Computed values

Calculations on a (010) film of Fe₂C (about 10 Å thick) with HSE yield a computed band gap of 0.00 eV.
With HISS, we obtain for the (112̄0) facet of HfTa₂NbC₄ [#160] (7.9 Å film) a computed band gap of 0.00 eV.
With r²SCAN, we obtain for Ti₅Co₆Ni [#71] a computed band gap of 0.00 eV.
With optPBE-vdW, we obtain for the (110) facet of TiNi₂Ga [#123] (4.3 Å film) a computed band gap of 0.00 eV.
Calculations on a (100) film of V2WSi2 (about 10 Å thick (on the ordered crystal's own axes), with Nb for the outermost V) with HSE yield a computed band gap of 0.00 eV.
With HSE12, we obtain for the (10-10) surface of CsIBr2 [R-3m] (11.1 Å film) a computed band gap of 3.34 eV.
Calculations on CsRbMgCrH₆ [#156] with LAK yield a computed band gap of 0.72 eV.
Calculations on the (101) facet of Ti₄RhPd [#123] (11.6 Å film) with GGA-PBEsol yield a computed band gap of 0.00 eV.
Calculations on MgCd₂STe₂ [#156] with r2SCAN+D4 yield a computed band gap of 0.94 eV.
With HISS, we obtain for the (112̄0) facet of CsLaSTe [#160] (6.7 Å film) a computed band gap of 2.45 eV.
With r²SCAN, we obtain for a (001) film of NiCuTe (about 12 Å thick (on the ordered crystal's own axes), with Fe for the outermost Cu) a computed band gap of 0.00 eV.
Calculations on a sheet of W2S3Se [Cm] (1 layer) with rev-vdW-DF2 yield a computed band gap of 1.79 eV.